Computed values

WC run on MgY₂F₈ (001) [C2/m], 12.9 Å film finished: electron affinity (EA) = 0.90 eV
PBEsol run on AgBiF₄ (101) [P4/mmm], 13.0 Å film finished: electron affinity (EA) = 4.25 eV
HISS+SOC run on ordered Mg₀.₂Cd₀.₄Zn₀.₄S (010) [Cm], 5.9 Å film finished: electron affinity (EA) = 3.24 eV
HSE06 run on SnTe₂ (110) [Pa3̄], 5.3 Å film (remark: doubtful: this k-mesh is coarse for a metal) finished: electron affinity (EA) = 3.72 eV
r²SCAN run on WAlO4 [C2/m], (110) surface, 14.5 Å film finished: electron affinity (EA) = 4.51 eV
PBEsol run on Y₂Zr₂O₇ (010) [C2/m], 4.7 Å film finished: electron affinity (EA) = 1.85 eV
r²SCAN+D3(BJ)-ATM run on YAgSe2 [P-3m1], (11-20) surface, 12.1 Å film finished: electron affinity (EA) = 3.63 eV
PBEsol run on Mg₂BN₂Br, (010)-oriented slab, about 10 Å thick, with Al for the outermost B finished: electron affinity (EA) = 3.25 eV
r²SCAN run on MgPbS₂ (112̄0) [R3̄m], 5.8 Å film finished: electron affinity (EA) = 3.79 eV
LDA run on Cs₂CdGeTe₄ (100) [I4̄2m], 18.0 Å film finished: electron affinity (EA) = 4.35 eV
HSE06 run on KZnP (112̄0) [P6̄m2], 8.1 Å film finished: electron affinity (EA) = 2.01 eV
LDA run on SrMgSe2 [R-3m], (11-20) surface, 10.3 Å film finished: electron affinity (EA) = 3.13 eV
HISS run on SrGeF6 [Fm-3m], (110) surface, 8.9 Å film finished: electron affinity (EA) = 2.43 eV
LDA run on TiBr₂ [C2/m], freestanding sheet, 3 layers finished: electron affinity (EA) = 4.26 eV
r²SCAN+D3(BJ) run on ordered ScSBr₀.₅I₀.₅, freestanding sheet (remark: doubtful) finished: electron affinity (EA) = 4.33 eV
PBEsol run on SrPbSe₂ (112̄0) [R3̄m], 8.7 Å film finished: electron affinity (EA) = 2.61 eV
LDA run on YAlN₂ (010) [Pna2₁], 3.5 Å film finished: electron affinity (EA) = 2.27 eV
HSE03 run on MgCd2SSe2 [Cmc21], (100) surface, 18.9 Å film finished: electron affinity (EA) = 4.13 eV
HSE06 run on ordered GeS₀.₂Se₀.₆Te₀.₂ (112̄0) [R3m], 4.0 Å film finished: electron affinity (EA) = 3.76 eV
HISS+SOC run on Na₂SrO₂ (112̄0) [P3̄m1], 7.5 Å film finished: electron affinity (EA) = 1.16 eV
PBEsol run on CaYCuTe3 [P21/m], (010) surface, 4.2 Å film finished: electron affinity (EA) = 3.51 eV
HSE06 run on CdAl₄Sb₄S (112̄0) [R3m], 4.3 Å film finished: electron affinity (EA) = 3.40 eV
PBEsol run on Cs2TlCl5 [I4mm], (100) surface, 15.4 Å film finished: electron affinity (EA) = 4.89 eV
HSE06 run on Cs₂RbMnO₄ (100) [Imm2], 15.7 Å film finished: electron affinity (EA) = 1.57 eV